DFT results

When the reaction APTES → SiC9H23NO3* (in which the surface's N-Si bond parts; APTES = (3-aminopropyl)triethoxysilane) on amorphous Si<sub>3</sub>N<sub>4</sub> with 4.3 NH<sub>2</sub> and 4.3 NH per 100 Å² of surface (1.16 nm² cell) is calculated with r²SCAN+rVV10 (remark: this method missed its lab check on barriers; its edge-sharing tetrahedra may be unusually reactive; one patch of a glass that a learned potential made; the slab has a lower form), the ΔE‡ relative to the separated reactants is 0.12 eV.

When the P–N complex (P<sub>C</sub>–N<sub>C</sub>) in 4H-SiC (4H polytype, charge 0, on the C site with 4 Si at 1.89 Å and the C site with 4 Si at 1.88 to 1.90 Å) is calculated with r2SCAN, the Bader partial charge q on one silicon atom lying 1.5 Å from the defect center is 1.98 e, the ⟨q<sub>Bader</sub>⟩ over 2 Si atoms at 2.4 Å from the defect centre is 2.79 e, the ⟨q<sub>Bader</sub>⟩ over 2 Si atoms at 2.6 Å from the defect centre is 2.67 e, the ⟨q<sub>Bader</sub>⟩ over 2 C atoms at 2.7 Å from the defect centre is -2.75 e, the Bader partial charge q on one carbon atom lying 2.8 Å from the defect center is -2.76 e and the Bader partial charge q on one silicon atom lying 3.1 Å from the defect center is 2.51 e.